DFT results

crystal & method & T$_{C}$ [K] & total magnon bandwidth W$_{mag}$ [meV] \\
\hline
Cr23C6-type Ni$_{21}$Sc$_{2}$B$_{6}$ & r²SCAN & 33 & 33 \\